DFT results

| compound | symmetry | functional | energy above hull [meV/atom] | density [g/cm³] |
|---|---|---|---|---|
| MgMn₆(PO₄)₆ | P1, no. 1 | r2SCAN+U | 76 | 3.25 |